formula  space group  system  expt.  functional  remark  result
cubic Ga4Ni4Ru3FeMn4  P-43m, cubic  -  -  HSE06  -  net moment 1.40 μB/atom
tetragonal CuPt5Si  P4/mmm, tetragonal  -  -  HSE06  without LO-TO splitting  top optical phonon 386 cm-1
cubic RhGe2  Fm-3m, cubic  -  -  r2SCAN  -  bulk modulus 140 GPa
Na8SF6  R-3  on the lattice of Ag8SF6  -  r2SCAN  -  calculated smallest direct gap 3.450 eV
C2H8IN  C2/m  at 3 GPa  -  r2SCAN+D3(BJ)  without LO-TO splitting  top optical phonon 3173 cm-1
rhombohedral MoHf4  R-3m, rhombohedral  -  -  WC  -  elastic constant C33 241.2 GPa; elastic constant C44 42.72 GPa; Poisson's ratio (Hill average) 0.331; longitudinal speed of sound in a polycrystal 3.876 km/s; transverse speed of sound in a polycrystal 1.949 km/s; elastic Debye temperature 239.8 K
rhombohedral Sn2PSe2  R-3m, rhombohedral  -  -  HSE06+D3(BJ)  -  calculated band gap 0.00 eV
tetragonal NiTi2  I4/mcm, tetragonal  -  NiTi2 (Fd-3m): formation enthalpy = -20 kcal/mol (298 K)  PBEsol  -  energy of formation -0.29 eV/atom
Ga3Al5PAs7  R3m  at 1.5 GPa  -  PBEsol  -  hole mass (harmonic mean over directions) 0.216 m_e
C2H6O6  P21/c  -  -  LDA  -  hole mass (harmonic mean over directions) 1.810 m_e
monoclinic LiRb2I3Br6  C2/m, monoclinic  -  -  HSE06  -  volume 43.4 Å³/atom
orthorhombic ZnNi2Sc2  Immm, orthorhombic  -  -  r2SCAN  -  volume 15.7 Å³/atom